Compound; System; Functional; Remark; Energy relative to the polar form [meV per 5-atom cell]
monolayer of Al2S2Se adopting the α-In2Se3 structure, layer sequence Se–Al–S–Al–S from top to bottom; opposite-polarity state, independently optimized lattice, zero at the polar form with the fourfold cation beneath; DFT (r2SCAN); not checked against measurements; 57.25
In2SSe2 monolayer, α-In2Se3 structure, sulfur-indium-selenium-indium-selenium from the bottom; the polar form is the one with its fourfold metal below, in a form with sixfold metals and the middle anion off-centre, on its own relaxed lattice; r2SCAN+rVV10; not checked against measurements; -49.18
an α-In2Se3-type monolayer of GaInSSe2 (Se-Ga-S-In-Se from the bottom); the polar form is the one with its fourfold metal below, in a form that is polar, but stacked as AbBaC, on the polar form's lattice; r2SCAN+rVV10; not checked against measurements; 9.56
an α-In2Se3-type monolayer of In2SeTe2 (Te-In-Se-In-Te from the bottom); in a form with sixfold metals and the middle anion centred (AbCaB), on the polar form's lattice; HSE06 on r2SCAN+rVV10 geometries; not checked against measurements; 466.27
α-In2Se3-type Al2Se2Te monolayer ordered Se-Al-Te-Al-Se upward; in a form with sixfold metals and the middle anion centred (AbCaB), on its own relaxed lattice; DFT (PBEsol); "not checked against measurements; the gap closes away from the polar form, so it's sensitive to the k-mesh"; -130.13
an α-In2Se3-type monolayer of AlGaSeTe2 (Te-Al-Se-Ga-Te from the bottom); the polar form is the one with its fourfold metal below, in a form that is polar, but stacked as AbBaC, on the polar form's lattice; r2SCAN+rVV10; "not checked against measurements; the gap closes away from the polar form, so it's sensitive to the k-mesh; the polar form is unstable"; 9.54
monolayer α-In2Se3; in a form with sixfold metals and the middle anion off-centre, on the polar form's lattice; DFT (PBEsol); not checked against measurements; 1.00